First-principles data

Formula; Symmetry; Theory; Result
hexagonal TiSSe; P6₃mc; PBE+D3(BJ); "density 4.463 g/cm³; mean distance to the nearest neighbour 2.468 Å; lattice constant a 3.380 Å; lattice constant c 11.96 Å; mean distance from the Ti site to its 6 nearest neighbours 2.495 Å"
monoclinic LaAlNb₂O₈; Cm; r2SCAN; "density 4.587 g/cm³; mean distance to the nearest neighbour 1.910 Å; lattice constant a 12.75 Å; lattice constant b 3.863 Å; lattice constant c 7.557 Å; β of the conventional cell 111.0 °"